Simulation summary

We ran DFT-r2SCAN on InGa3AlSb5 in #8 (+3% axial strain in the [1-100] direction) and found that its energy relative to the unstrained cell is 6.391 meV/atom and its uniaxial stress, positive in tension is 2.312 GPa.
We ran MACE-MPA-0 (machine-learned potential) on double perovskite Ba2FeMoO6 (under biaxial strain of -1.6% in the (110) plane) and found that its energy relative to the unstrained cell is 5.238 meV/atom and its mean in-plane stress, positive in tension is -3.893 GPa.